First-principles data

| formula | space group | case | functional | remark | result |
|---|---|---|---|---|---|
| NaSbSe2 | Pmmn, orthorhombic | - | MACE-MPA-0 (machine-learned potential) | - | volume 26.3 Å³/atom |
| CuPt-ordered Ga2AsSb | R3m | - | PBE | - | lattice constant a 4.236 Å; unit-cell parameter c 20.76 Å; calculated density 5.191 g/cc; average distance from each atom to its closest neighbor 2.543 Å; mean bond length at the Ga site for 4-fold coordination 2.595 Å |
| Sn2Pb2S2TeSe | Pc, monoclinic | superlattice, 2/2 stacking | PBEsol | - | calculated density 7.069 g/cc; average distance from each atom to its closest neighbor 2.902 Å; lattice constant a 7.344 Å; b lattice parameter 8.499 Å; unit-cell parameter c 7.365 Å; conventional unit cell angle β 109.5 degrees |
| AlGaSbAs | Cm, monoclinic | superlattice, 2/2 stacking | PET-MAD-S 1.6 (machine-learned potential) | - | isotropic shear modulus μ (Hill approximation) 34.22 GPa; VRH-averaged elastic modulus E 85.72 GPa; ω_max(Γ) of the simulation cell 348.2 cm-1; isotropic Poisson ratio (VRH) 0.253; empirical-model Hv 5.167 GPa; speed of sound (longitudinal, polycrystalline) 4.689 km/s |
| Sn2CSi | P-4m2, tetragonal | - | LDA | - | volume 20.5 Å³/atom |
| HfSSe | - | 2D slab, bilayer, parallel stacking, S over Se | PBE0@PBE | doubtful | CBM depth below vacuum 4.48 eV |
| PtNiZr2Ge2 | P-4m2, tetragonal | superlattice, 3/3 stacking | PBEsol | - | volume 17.9 Å³/atom |
| NaLiSe2 | P3m1 | - | r2SCAN | - | E_form -0.98 eV/atom |